Simulation summary

an O vacancy with added 2 H near the interface of amorphous HfO2 on amorphous InGaZn4O7, 1.8 Å into the amorphous HfO2 from interface 1 / DFT-HSE06 (remark: one site in one model; shallow levels aren't counted; the passivant doesn't stay bonded at the defect) / stable charge q between the valence and conduction band edges of a-InGaZn₄O₇: 4 e